First-principles data

1. Sc3ZrCu4 in P4/mmm: DFT (r2SCAN) Sc 3d PDOS per atom integrated over occupied states 1.9, band center ε_3d − E_F of occupied Sc states -1.94 eV, Zr 4d PDOS per atom integrated over occupied states 3.3, band center ε_4d − E_F of occupied Zr states -1.96 eV, Cu 3d PDOS per atom integrated over occupied states 9.7, band center ε_3d − E_F of occupied Cu states -3.38 eV
2. orthorhombic intermetallic NbFeRhPt in Pmmm, no. 47: DFT (r2SCAN) Nb 4d PDOS per atom integrated over occupied states 4.2, band center ε_4d − E_F of occupied Nb states -3.47 eV, Fe 3d PDOS per atom integrated over occupied states 6.6, band center ε_3d − E_F of occupied Fe states -2.98 eV, Rh 4d PDOS per atom integrated over occupied states 8.3, band center ε_4d − E_F of occupied Rh states -3.28 eV
3. monoclinic PbSeCl in C2/m, no. 12: r2SCAN+rVV10 Pb 6s PDOS per atom integrated over occupied states 2.0, centroid of the occupied Pb 6s PDOS (E_VBM = 0) -7.44 eV, Pb 6p PDOS per atom integrated over occupied states 1.4, Se 4p PDOS per atom integrated over occupied states 4.3, centroid of the occupied Se 4p PDOS (E_VBM = 0) -2.80 eV, Cl 3p PDOS per atom integrated over occupied states 5.5
4. Ca3Co4As4 in I-43m: DFT (r2SCAN) Co 3d PDOS per atom integrated over occupied states 8.0, band center ε_3d − E_F of occupied Co states -2.16 eV, As 4s PDOS per atom integrated over occupied states 1.7, band center ε_4s − E_F of occupied As states -11.98 eV, As 4p PDOS per atom integrated over occupied states 4.2, band center ε_4p − E_F of occupied As states -4.10 eV
5. BiInWO6 in P-31c: DFT (r2SCAN) Bi 6s PDOS per atom integrated over occupied states 1.8, centroid of the occupied Bi 6s PDOS (E_VBM = 0) -8.60 eV, Bi 6p PDOS per atom integrated over occupied states 1.1, centroid of the occupied Bi 6p PDOS (E_VBM = 0) -4.43 eV, In 5s PDOS per atom integrated over occupied states 0.5, centroid of the occupied In 5s PDOS (E_VBM = 0) -5.71 eV
6. BaAgAu2In in I-4m2: DFT (r2SCAN) In 5s PDOS per atom integrated over occupied states 1.6, band center ε_5s − E_F of occupied In states -5.26 eV, In 5p PDOS per atom integrated over occupied states 2.4, band center ε_5p − E_F of occupied In states -2.88 eV
7. full-Heusler LiIrGa2: DFT (r2SCAN) Ir 5d PDOS per atom integrated over occupied states 8.2, band center ε_5d − E_F of occupied Ir states -2.97 eV, Ga 4s PDOS per atom integrated over occupied states 1.1, band center ε_4s − E_F of occupied Ga states -7.43 eV, Ga 4p PDOS per atom integrated over occupied states 2.2, band center ε_4p − E_F of occupied Ga states -4.11 eV
8. monoclinic C10H16N4O5 in C2/c, no. 15: r2SCAN+rVV10 C 2p PDOS per atom integrated over occupied states 2.6, centroid of the occupied C 2p PDOS (E_VBM = 0) -5.14 eV, H 1s PDOS per atom integrated over occupied states 0.6, centroid of the occupied H 1s PDOS (E_VBM = 0) -6.25 eV, O 2p PDOS per atom integrated over occupied states 4.8, centroid of the occupied O 2p PDOS (E_VBM = 0) -3.10 eV